Calculated properties

Task: estimate the harmonic transition-state theory on rev-vdW-DF2 result for the reaction Al(Me-amd)(C2H5)* → Al(Me-amd)* + C2H5* on Al-terminated NiAl(100) (Me-amd: N,N'-dimethylacetamidinate) (remark: this method missed its lab check on barriers; the barrier may be too low, as DFT didn't follow the whole path).
Answer: log10 of the forward rate constant in s⁻¹ (200 °C) 1.2, log10 of the forward rate constant in s⁻¹ (300 °C) 3.1, log10 of the forward rate constant in s⁻¹ (400 °C) 4.4 and log10 of the backward rate constant in s⁻¹ (300 °C, per site at unit coverages) 3.0

Task: estimate the harmonic transition-state theory on optB88-vdW//rev-vdW-DF2 result for the reaction AlH3(N(CH3)3)* → AlH3* + N(CH3)3* on Ru(0001) precovered with 9.8 O per nm² (1.02 nm² cell) (remark: the same calculation in rev-vdW-DF2 missed its lab check on clean surfaces' barriers; it may split as it lands; the barrier may be too high, as the path starts above the reactants' lowest state; may be too fast, as any rise to the separated fragments isn't counted).
Answer: log10 of the forward rate constant in s⁻¹ (200 °C) -2.6, log10 of the forward rate constant in s⁻¹ (300 °C) 0.2 and log10 of the forward rate constant in s⁻¹ (400 °C) 2.2

Q: What does harmonic transition-state theory on RPBE//rev-vdW-DF2 give for loss of the Cp ligand from surface-bound AlCpCl2, with AlCl₂ and Cp both left adsorbed, on Al/Ru-terminated RuAl(110) (remark: an adsorbate's ring lies on the surface, and has nearly left its metal)?
A: The log10 of the forward rate constant in s⁻¹ (200 °C) is 10.1, the log10 of the forward rate constant in s⁻¹ (300 °C) is 10.8 and the log10 of the forward rate constant in s⁻¹ (400 °C) is 11.2.

Task: estimate the harmonic transition-state theory on rev-vdW-DF2 result for the elementary step SiFI* → SiI* + F* at the Co/Si-terminated (110) surface of CoSi₂ (remark: this method missed its lab check on barriers).
Answer: log10 of the forward rate constant in s⁻¹ (200 °C) 3.9, log10 of the forward rate constant in s⁻¹ (300 °C) 5.4, log10 of the forward rate constant in s⁻¹ (400 °C) 6.5 and log10 of the backward rate constant in s⁻¹ (300 °C, per site at unit coverages) 4.5

Q: What does harmonic transition-state theory on rev-vdW-DF2 give for the reaction Co(CH3CH(CH3)NCHCNCH(CH3)CH3)* → Co* + CH3CH(CH3)NCHCNCH(CH3)CH3* on Co/Si-terminated CoSi(100) precovered with 12.8 Si per nm² (1.56 nm² cell) (remark: this method missed its lab check on clean surfaces' barriers; the surface itself rearranges; the path may rise further; only an estimate, as no saddle converged)?
A: The log10 of the forward rate constant in s⁻¹ (200 °C) is 0.6, the log10 of the forward rate constant in s⁻¹ (300 °C) is 2.6 and the log10 of the forward rate constant in s⁻¹ (400 °C) is 4.0.

Q: What does harmonic transition-state theory on r²SCAN+rVV10//rev-vdW-DF2 give for the reaction Ir(EtCp)(cod)* + O* → Ir(cyclo[C(CH2CH2)CHCHCHCH])(cod)* + OH* on Ir(100) (cod: 1,5-cyclooctadiene) (remark: the same calculation in rev-vdW-DF2 missed its lab check on barriers; a lower path, on which other bonds change too, may exist)?
A: The log10 of the forward rate constant in s⁻¹ (200 °C, per site at unit coverages) is 5.0, the log10 of the forward rate constant in s⁻¹ (300 °C, per site at unit coverages) is 6.3 and the log10 of the forward rate constant in s⁻¹ (400 °C, per site at unit coverages) is 7.2.

Q: What does harmonic transition-state theory on RPBE//rev-vdW-DF2 give for the surface reaction of adsorbed Zr(CH₃)Cl₃ with adsorbed H, giving adsorbed ZrCl₃ and CH₄, on the Al-terminated (110) face of D0₂₃-type ZrAl₃?
A: The log10 of the forward rate constant in s⁻¹ (200 °C, per site at unit coverages) is 4.5, the log10 of the forward rate constant in s⁻¹ (300 °C, per site at unit coverages) is 6.1, the log10 of the forward rate constant in s⁻¹ (400 °C, per site at unit coverages) is 7.2 and the log10 of the backward rate constant in s⁻¹ (300 °C, per site at unit coverages) is 3.2.

Q: What does harmonic transition-state theory on optB88-vdW//rev-vdW-DF2 give for the elementary step RhH(PF₃)₄* → RhH(PF₃)₃* + PF₃* over Rh(111) in the presence of 5.7 preadsorbed NH species per nm² (slab cell with a surface area of 1.57 nm²) (remark: the same calculation in rev-vdW-DF2 missed its lab check on clean surfaces' barriers; an adsorbed state may be short-lived; may be too fast, as any rise to the separated fragments isn't counted)?
A: The log10 of the forward rate constant in s⁻¹ (200 °C) is 11.1, the log10 of the forward rate constant in s⁻¹ (300 °C) is 11.3 and the log10 of the forward rate constant in s⁻¹ (400 °C) is 11.5.

Task: estimate the harmonic transition-state theory on optB88-vdW//rev-vdW-DF2 result for the reaction Mo(PF3)* → Mo* + PF3* on Si-terminated Mo5Si3(110) (remark: the same calculation in rev-vdW-DF2 missed its lab check on barriers; a ligand is bound by another atom than usual).
Answer: log10 of the forward rate constant in s⁻¹ (200 °C) 0.8, log10 of the forward rate constant in s⁻¹ (300 °C) 2.9 and log10 of the forward rate constant in s⁻¹ (400 °C) 4.4

Q: What does harmonic transition-state theory on RPBE//rev-vdW-DF2 give for the reaction Al(CH3)F* → Al(CH3)* + F* on Al/Rh-terminated RhAl(110) precovered with 6.9 Al(CH3) per nm² (1.01 nm² cell) (remark: the layer rearranges into a higher form than its reference, and a lower one may exist; an adsorbed state may be short-lived; the saddle has no imaginary mode on a rigid slab; the surface itself rearranges)?
A: The log10 of the forward rate constant in s⁻¹ (200 °C) is -0.5, the log10 of the forward rate constant in s⁻¹ (300 °C) is 1.9 and the log10 of the forward rate constant in s⁻¹ (400 °C) is 3.7.

Q: What does harmonic transition-state theory on optB88-vdW//rev-vdW-DF2 give for the elementary step Hf(NH₂)I₄* → Hf(NH₂)I₃* + I* at the Hf/N-terminated (100) surface of HfN (remark: the same calculation in rev-vdW-DF2 missed its lab check on barriers)?
A: The log10 of the forward rate constant in s⁻¹ (200 °C) is 10.0, the log10 of the forward rate constant in s⁻¹ (300 °C) is 10.5, the log10 of the forward rate constant in s⁻¹ (400 °C) is 10.8 and the log10 of the backward rate constant in s⁻¹ (300 °C, per site at unit coverages) is 2.4.

Task: estimate the harmonic transition-state theory on optB88-vdW//rev-vdW-DF2 result for surface decomposition of CF₂CCHC(CF₂)OH* to CF₂CCHC(CF₂)O* + H* on the Al termination of θ-CuAl₂(001) (remark: the same calculation in rev-vdW-DF2 missed its lab check on barriers; the surface itself rearranges).
Answer: log10 of the forward rate constant in s⁻¹ (200 °C) 6.8, log10 of the forward rate constant in s⁻¹ (300 °C) 7.9, log10 of the forward rate constant in s⁻¹ (400 °C) 8.7 and log10 of the backward rate constant in s⁻¹ (300 °C, per site at unit coverages) -1.4